1. Ca3PBr3 (Pm-3m): DD-RSH-CAM with spin-orbit coupling calculated DD-RSH-CAM minimum direct gap minus fundamental gap 0.00 eV
2. otavite (cadmium carbonate): DD-RSH-CAM with spin-orbit coupling calculated DD-RSH-CAM minimum direct gap minus fundamental gap 0.85 eV